At the rev-vdW-DF2 level, the reaction TiCl4* + H* → TiCl3* + HCl* on Al-terminated Al3Ti(110) shows a Ti-Cl bond length in the transition state (breaking bond) of 2.94 angstrom, a r(Cl···H) of the newly forming bond in the transition structure of 1.36 angstrom, a modulus of the imaginary harmonic frequency of the transition structure on a rigid slab of 43 cm-1, a net Bader charge of the adsorbate at the transition state of -1.23 e and a ZPE(TS) − ZPE(reactant state) of -0.04 eV.
According to rev-vdW-DF2, the reaction TiCpCl3* + SiCl3* → TiCpCl2* + SiCl4* on Si-terminated C54-TiSi2(111) (remark: DFT didn't follow the whole path; further bonds break past the saddle) has a Ti-Cl bond length in the transition state (breaking bond) of 3.78 angstrom, a r(Cl···Si) of the newly forming bond in the transition structure of 2.27 angstrom, a modulus of the imaginary harmonic frequency of the transition structure on a rigid slab of 18 cm-1, a net Bader charge of the adsorbate at the transition state of -1.03 e and a ZPE(TS) − ZPE(reactant state) of -0.01 eV.
At the rev-vdW-DF2 level, the conversion of Al(N(CH₃)₂)2* and Ti(CH₃)Cl₃* to Al(N(CH₃)₂)2Cl* and Ti(CH₃)Cl₂* on aluminum-terminated γ-TiAl(110) (remark: close to its periodic image, so may depend on the cell's size) shows a Ti-Cl bond length in the transition state (breaking bond) of 3.87 angstrom, a r(Al···Cl) of the newly forming bond in the transition structure of 3.10 angstrom, a modulus of the imaginary harmonic frequency of the transition structure on a rigid slab of 81 cm-1, a net Bader charge of the adsorbate at the transition state of -2.54 e and a ZPE(TS) − ZPE(reactant state) of -0.01 eV.
According to rev-vdW-DF2, the reaction TiCl* → Ti* + Cl* on Si-terminated TiSi(210) (axes b < c < a) (remark: the saddle has no imaginary mode on a rigid slab) has a Ti-Cl bond length in the transition state (breaking bond) of 3.73 angstrom, a net Bader charge of the adsorbate at the transition state of 0.10 e and a ZPE(TS) − ZPE(reactant state) of -0.01 eV.
At the rev-vdW-DF2 level, the decomposition of chemisorbed or physisorbed TiHCl to surface-bound TiH and Cl on N/Ti-terminated TiN(100) shows a Ti-Cl bond length in the transition state (breaking bond) of 3.84 angstrom, a modulus of the imaginary harmonic frequency of the transition structure on a rigid slab of 53 cm-1, a net Bader charge of the adsorbate at the transition state of -0.37 e and a ZPE(TS) − ZPE(reactant state) of -0.02 eV.